First-principles data

Task: estimate the r2SCAN meta-GGA result for LaPd2PtSi (I4mm).
Answer: imaginary part of the dielectric constant due to interband transitions at 0.5 eV 67, imaginary part of the dielectric constant due to interband transitions at 0.75 eV 44, imaginary part of the dielectric constant due to interband transitions at 1 eV 35, imaginary part of the dielectric constant due to interband transitions at 1.25 eV 26, imaginary part of the dielectric constant due to interband transitions at 1.5 eV 19 and imaginary part of the dielectric constant due to interband transitions at 2 eV 19

Q: What does r2SCAN meta-GGA give for Mg3Rh2Zn4 (C2/m)?
A: The imaginary part of the dielectric constant due to interband transitions at 0.5 eV is 49, the imaginary part of the dielectric constant due to interband transitions at 0.75 eV is 45, the imaginary part of the dielectric constant due to interband transitions at 1 eV is 29, the imaginary part of the dielectric constant due to interband transitions at 1.25 eV is 23, the imaginary part of the dielectric constant due to interband transitions at 1.5 eV is 21 and the imaginary part of the dielectric constant due to interband transitions at 2 eV is 17.

Q: What does r2SCAN meta-GGA give for BaAu3In3 (Pmmn)?
A: The imaginary part of the dielectric constant due to interband transitions at 0.5 eV is 72, the imaginary part of the dielectric constant due to interband transitions at 0.75 eV is 56, the imaginary part of the dielectric constant due to interband transitions at 1 eV is 53, the imaginary part of the dielectric constant due to interband transitions at 1.25 eV is 36, the imaginary part of the dielectric constant due to interband transitions at 1.5 eV is 26 and the imaginary part of the dielectric constant due to interband transitions at 2 eV is 13.

Q: What does r²SCAN+rVV10 give for Y6Sb3AsSe2 (C2/m)?
A: The imaginary part of the dielectric constant due to interband transitions at 3 eV is 9.9 and the imaginary part of the dielectric constant due to interband transitions at 5 eV is 8.7.

Task: estimate the r2SCAN meta-GGA result for Mn3AlC (Pm-3m).
Answer: imaginary part of the dielectric constant due to interband transitions at 0.5 eV 36, imaginary part of the dielectric constant due to interband transitions at 0.75 eV 35, imaginary part of the dielectric constant due to interband transitions at 1 eV 30, imaginary part of the dielectric constant due to interband transitions at 1.25 eV 21, imaginary part of the dielectric constant due to interband transitions at 1.5 eV 23 and imaginary part of the dielectric constant due to interband transitions at 2 eV 17

Q: What does r2SCAN meta-GGA give for Ca2Zn4InGe3 (P-4m2)?
A: The imaginary part of the dielectric constant due to interband transitions at 3 eV is 23 and the imaginary part of the dielectric constant due to interband transitions at 5 eV is 6.1.

Q: What does r2SCAN meta-GGA give for SnTa3Se6 (P6_3/mcm)?
A: The imaginary part of the dielectric constant due to interband transitions at 3 eV is 12 and the imaginary part of the dielectric constant due to interband transitions at 5 eV is 13.

Q: What does r2SCAN meta-GGA give for Ba3Rh2Ga4 (C2/m)?
A: The imaginary part of the dielectric constant due to interband transitions at 3 eV is 7.5 and the imaginary part of the dielectric constant due to interband transitions at 5 eV is 5.1.